Calculated properties

AlCuTeO6 in P42nm, (101) surface plane, outermost layer O, subsurface Al, from the bulk band edges by r²SCAN -> electron affinity 6.38 eV
SnK2Se3 in P-1, (010) surface plane, outermost layer K, subsurface Se, from the bulk band edges by r2SCAN+rVV10 -> electron affinity 2.36 eV
NiMg7O8 in P4/mmm, (001) surface plane, outermost layer Mg2O2, subsurface Mg2O2 and Mg2O2, from the bulk band edges by HSE -> electron affinity 0.33 eV
CaBiO5P in P-1, (010) surface plane, outermost layer O, subsurface P, from the bulk band edges by HSE -> electron affinity 3.45 eV
Gd3(BO3)S3 in P-1, (001) surface, ending in S over S and Gd, from the bulk band edges by HSE -> electron affinity 4.53 eV
Rb2S3 in Cmc21, (010) surface, ending in S over 2 S, from the bulk band edges by r2SCAN+rVV10 -> electron affinity 3.15 eV
SrCaVF6 in P-31c, (10-12) surface, ending in 2 F over F, from the bulk band edges by HSE -> electron affinity 1.10 eV
W3Sr5O14 in Cc, (001) surface plane, outermost layer Sr, subsurface Sr and O, from the bulk band edges by r²SCAN -> electron affinity 0.67 eV
Mg3ZnTe4 in P-43m, (110) surface, ending in MgZnTe2 over Mg2Te2, from the bulk band edges by HSE -> electron affinity 3.45 eV
double perovskite MoMgBa2O6, (100) surface plane, outermost layer MgMoO4, subsurface O, from the bulk band edges by HSE -> electron affinity 3.85 eV
HfLa2O5 in Pnma, (210) surface plane, outermost layer 3 O, subsurface 2 O, from the bulk band edges by r²SCAN -> electron affinity 1.55 eV
tetragonal MoMgSr2O6, (101) surface plane, outermost layer a half-occupied layer of Mg, subsurface O, from the bulk band edges by HSE -> electron affinity 1.70 eV
Mo2VCrO6 in R3, (11-20) surface plane, outermost layer O, subsurface O and O, from the bulk band edges by HSE -> electron affinity 3.11 eV
Ba3BO3As in P63/mmc, (0001) surface plane, outermost layer a half-occupied layer of As, subsurface Ba, from the bulk band edges by HSE -> electron affinity 2.55 eV
BaSc4Si5O17 in P21/m, (001) surface, ending in 2 O over Ba (out of BaO2), 2 O, 2 Si, Sc2O2, 2 O, 2 O (out of BaO2) and Si, from the bulk band edges by HSE -> electron affinity 1.77 eV
W2Rb3Cl9 in P63/mmc, (0001) surface plane, outermost layer Rb, subsurface 3 Cl, from the bulk band edges by HSE -> electron affinity 2.23 eV
ZnB4O7 in Cmcm, (100) surface plane, outermost layer O, subsurface B, from the bulk band edges by HSE -> electron affinity 3.13 eV
ordered MgTe0.2Se0.8 in I-4m2, (1110) surface plane, outermost layer Mg5TeSe4, subsurface Mg5TeSe4, from the bulk band edges by r2SCAN+rVV10 -> electron affinity 3.37 eV
AgIn2AsS2 in I-4m2, (116) surface, ending in AgIn2AsS2 over AgIn2AsS2, from the bulk band edges by HSE -> electron affinity 4.94 eV
SrBON in P21/c, (011) surface plane, outermost layer SrN, subsurface SrO, from the bulk band edges by HSE -> electron affinity -0.39 eV
Fe2TlSe2 in Cmcm, (021) surface plane, outermost layer a half-occupied layer of Fe, subsurface Se, from the bulk band edges by r²SCAN -> electron affinity 3.43 eV
rock-salt CdS in Fm-3m, (100) surface plane, outermost layer CdS, subsurface CdS, from the bulk band edges by r²SCAN -> electron affinity 4.72 eV; vs measured: CdS (P63mc): electron affinity = 4.5 eV (n-type)
ZrBa3S5 in I4/mcm, (110) surface plane, outermost layer a half-occupied layer of Ba2S2, subsurface BaS2, from the bulk band edges by HSE -> electron affinity 2.57 eV
Sm2BaS4 in Pnma, (100) surface plane, outermost layer Ba, subsurface S, from the bulk band edges by r2SCAN+rVV10 (remark: 4f levels left out) -> electron affinity 2.54 eV
Sc5YN6 in C2/m, (111) surface plane, outermost layer Sc2N2, subsurface Sc2N2, from the bulk band edges by r²SCAN -> electron affinity 3.48 eV
AlLaO3 in Imma, (001) surface plane, outermost layer a half-occupied layer of O, subsurface O, from the bulk band edges by r²SCAN -> electron affinity 2.57 eV
Pb2As3O6Br in P21/m, (102) surface plane, outermost layer Pb, subsurface O, from the bulk band edges by HSE -> electron affinity 1.72 eV
ZnBa2AsN in P21/m, (10-1) surface plane, outermost layer As, subsurface Ba, from the bulk band edges by r2SCAN+rVV10 -> electron affinity 2.25 eV
RhBO3 in R-3c, (0001) surface plane, outermost layer a half-occupied layer of Rh, subsurface BO3, from the bulk band edges by HSE -> electron affinity 3.28 eV
open-framework Si (Si24), (010) surface plane, outermost layer Si, subsurface Si, from the bulk band edges by r²SCAN -> electron affinity 4.04 eV; vs measured: Si (diamond, Fd-3m): electron affinity = 4.05 eV (300 K)
SrNi2(AsO4)2 in R-3, (01-12) surface, ending in O over Ni, from the bulk band edges by HSE -> electron affinity 3.08 eV
La2Ba9S12 in C2/m, (101) surface plane, outermost layer 2 S, subsurface Ba9La2S8, from the bulk band edges by r2SCAN+rVV10 -> electron affinity 2.25 eV